rhombohedral Hg$_6$ZnS$_2$Se$_5$ (space group R3m, No. 160)
functional: DFT (r2SCAN)
remark: without LO-TO splitting
highest Γ-point phonon frequency: 259 cm-1